Simulation summary

## hexagonal-diamond Ge (P63/mmc), +3% uniaxial strain along [11-20]
Tersoff (force field) results
minimum optical phonon frequency ω_min at the Γ point (imaginary modes negative): 107.2 cm⁻¹

## Ge2CO2 (I-4m2)
PBE+D3(BJ) results
calculated smallest direct gap: 1.392 eV

## Sn2Ge3SiN8 (Cm), +2.4% uniaxial strain along [001]
PET-OMAD-S (machine-learned potential) results
cell volume per atom: 10.9 Å^3/atom

## CsCdF2I (Pmmm), (001) plane strained biaxially by +1%, remaining dimensions unchanged
GGA-PBE results
effective mass of electrons: 0.37 m_e

## chromium platinum nitride Cr3PtN (Pm-3m), NM calculation
GGA-PBEsol results
DOS within ~0.4 eV of EF: 1.252 states/eV per atom
ΔE vs. ferromagnetic start: 1.11 meV per Cr atom

## carbon (R-3m), initial symmetry R-3m, configuration 2
GFN1-xTB (tight binding) results
ΔE vs. the cubic diamond phase: 215.6 meV/atom

## cadmium lead selenide CdPbSe2 (P4mm), pressure: 2 GPa
GGA-PBE results
calculated band-gap energy: 0.00 eV

## AlSb (F-43m), -1.5% uniaxial strain along [001]
GGA-PBEsol results
strain energy Es: 1.089 meV/atom
uniaxial stress (tension positive): -0.797 GPa

## ordered Mo0.5W0.5S2 (P-6m2)
rev-vdW-DF2 results
effective mass of electrons: 0.58 m_e

## IrMn (P4/mmm), -2.4% biaxial strain in the (001) plane
SCAN results
total magnetic moment per atom: 0.00 μ_B/atom

## indium fluoride (Pm-3m), fixed ScF3 cell
GGA-PBE results
remark: without LO-TO splitting
highest phonon wavenumber at q = 0 (without LO–TO splitting): 635 cm⁻¹

## chromium antimony trisulfide, isolated sheet, -1.2% in-plane biaxial strain
GGA-PBEsol results
DOS within ~0.2 eV of EF: 0.397 states/eV per atom
spin polarisation near the Fermi level: 80.29 %
maximum spin magnetic moment on a single atom: 2.694 μB
strain energy Es: 2.106 meV/atom
average in-plane stress (tensile positive): -0.905 N/m

## palladium indium silicide PdInSi (I4mm), fixed AuInSi cell
PW91 results
DOS within ~0.2 eV of EF: 0.432 states/eV per atom
average Fermi velocity: 8.501 10⁵ m/s

## ordered Hf0.25Zr0.25Ti0.5Cr2 (P3m1), fixed HfZrTi2W8 cell
r2SCAN+rVV10 results
remark: doubtful
total magnetic moment per atom: 1.55 μ_B/atom

## ordered NaReAs0.5P0.5 (P4mm), (001) in-plane biaxial strain of -1.5%
GGA-PBE results
out-of-plane strain normal to (001): 1.242 %

## Ba3ZrSn2O9 (P4/mmm), +1% uniaxial strain along [001]
PET-OMat-S+D3(BJ) (machine-learned potential) results
cell volume per atom: 14.7 Å^3/atom

## SnSb2Se2Te2 (R-3m), (0001) in-plane biaxial strain of +1.6%
PET-OMat-S (machine-learned potential) results
cell volume per atom: 29.3 Å^3/atom

## ScB2N3 (P6_3/mcm), fixed AlB2N3 cell
rev-vdW-DF2 results
remark: without LO-TO splitting
highest phonon wavenumber at q = 0 (without LO–TO splitting): 1432 cm⁻¹

## HfSSe, sheet, +3.2% uniaxial strain along a shortest lattice vector
GGA-PBE results
remark: without LO-TO splitting
highest phonon wavenumber at q = 0 (without LO–TO splitting): 294 cm⁻¹

## ordered Hf0.5Zr0.5Se2, isolated sheet, uniaxially strained by +3% along a shortest lattice vector, transverse dimensions unchanged
GGA-PBEsol results
effective mass of electrons: 0.31 m_e

## MnPdCo2 intermetallic (P4mm)
GGA-PBE results
crystallographic density Dx: 9.101 g/cc
mean nearest-neighbour distance: 2.517 Å
cell length a: 2.793 Å
lattice parameter c: 13.07 Å
average nearest-neighbor distance at the 8-coordinate Pd site: 2.672 Å

## In2NAs (R3m), (0001) in-plane biaxial strain of -3%
LDA results
remark: without LO-TO splitting
highest phonon wavenumber at q = 0 (without LO–TO splitting): 487 cm⁻¹

## half-Heusler ScNiSb
MACE-MPA-0 (machine-learned potential) results
bulk modulus K: 120 GPa

## BiSbSe2Te, isolated sheet, -2% in-plane biaxial strain
PBE0@PBE results
electron affinity χ: 4.06 eV